Calculated properties

r2SCAN run on cubic Sr₃MgHfSi₃O₁₂ [Ia-3, #206] finished: net magnetic moment = 0.0 μB per atom
r2SCAN run on orthorhombic WGe₂ [Pnma, #62] finished: net magnetic moment = 0.0 μB per atom